Within HSE06, La₂YIn₃SeS₅ (space group Cm) is found to have an average distance from S to its 6 nearest neighbors of 3.066 angstrom and an average distance from Se to its 6 nearest neighbors of 3.098 angstrom. BaPb4Te2S3 (space group Imm2) was studied in HSE06, where its average distance from S to its 6 nearest neighbors equals 3.108 angstrom. Within HSE06, Sr₂Sn₂SeS₃ (space group Cm) is found to have an average distance from S to its 6 nearest neighbors of 3.022 angstrom and an average distance from Se to its 6 nearest neighbors of 3.052 angstrom. Pb₄SnSe₂STe₂ (space group Amm2) was studied in r2SCAN, where its average distance from S to its 6 nearest neighbors equals 3.085 angstrom. Pb₈SeS₅Te₂ (space group Fmm2) was studied in HSE06, where its average distance from S to its 6 nearest neighbors equals 3.075 angstrom. Within r2SCAN, Sc₆GeTe₄S (space group C2/m) is found to have an average distance from S to its 6 nearest neighbors of 2.728 angstrom and an average distance from Te to its 6 nearest neighbors of 2.969 angstrom. In₈Bi₄SeS₃ (space group C222) was studied in r2SCAN, where its average distance from S to its 6 nearest neighbors equals 2.919 angstrom. Sc₄SnSe₂S (space group Imma) was studied in r2SCAN, where its average distance from S to its 6 nearest neighbors equals 2.763 angstrom. Within r2SCAN, La₈P₄Se₂S (space group C2/m) is found to have an average distance from S to its 6 nearest neighbors of 3.041 angstrom and an average distance from Se to its 6 nearest neighbors of 3.017 angstrom. Within r2SCAN, Zr₄SeS (space group C2/m) is found to have an average distance from S to its 6 nearest neighbors of 2.690 angstrom and an average distance from Se to its 6 nearest neighbors of 2.736 angstrom. Within r2SCAN, Zr₄Se₃S (space group C2) is found to have an average distance from S to its 6 nearest neighbors of 2.698 angstrom and an average distance from Se to its 6 nearest neighbors of 2.729 angstrom. Within r2SCAN, Sc₆GeTe₂S₃ (space group C2) is found to have an average distance from S to its 6 nearest neighbors of 2.706 angstrom and an average distance from Te to its 6 nearest neighbors of 2.889 angstrom. Within r2SCAN, Pb₆Sn₂Te₃SSe₄ (space group Cm) is found to have an average distance from S to its 6 nearest neighbors of 3.062 angstrom and an average distance from Te to its 6 nearest neighbors of 3.211 angstrom. Pb3SnTe3S (space group Cm) was studied in r2SCAN, where its average distance from S to its 6 nearest neighbors equals 3.088 angstrom and its average distance from Te to its 6 nearest neighbors equals 3.248 angstrom. Within r2SCAN, Ca₅MgTe₅S (space group Cm) is found to have an average distance from S to its 6 nearest neighbors of 2.937 angstrom and an average distance from Te to its 6 nearest neighbors of 3.153 angstrom. La4AlSbSeS (space group P-1) was studied in r2SCAN, where its average distance from S to its 6 nearest neighbors equals 3.061 angstrom. Ca3MgS2O2 (space group Cmmm) was studied in r2SCAN, where its average distance from S to its 6 nearest neighbors equals 2.629 angstrom. La₂YIn₃S₆ (space group C2/m) was studied in HSE06, where its average distance from S to its 6 nearest neighbors equals 3.053 angstrom. Sr2Ca2S3O (space group Imm2) was studied in HSE06, where its average distance from S to its 6 nearest neighbors equals 2.904 angstrom. Ge₄Sn₄Se₃STe₄ (space group Pm) was studied in PBEsol, where its average distance from S to its 6 nearest neighbors equals 2.855 angstrom and its average distance from Se to its 6 nearest neighbors equals 2.959 angstrom. Y₄BiTe₂S (space group Imma) was studied in r2SCAN, where its average distance from S to its 6 nearest neighbors equals 3.039 angstrom. Within PBEsol, Pb8Se3S3 (space group C2/m) is found to have an average distance from S to its 6 nearest neighbors of 2.932 angstrom and an average distance from Se to its 6 nearest neighbors of 3.021 angstrom. Within r2SCAN, Sc₈Se₃S₃ (space group C2/m) is found to have an average distance from S to its 6 nearest neighbors of 2.578 angstrom and an average distance from Se to its 6 nearest neighbors of 2.657 angstrom. Within PBEsol, Pb₄SeS₂ (space group C2/m) is found to have an average distance from S to its 6 nearest neighbors of 2.931 angstrom and an average distance from Se to its 6 nearest neighbors of 3.003 angstrom.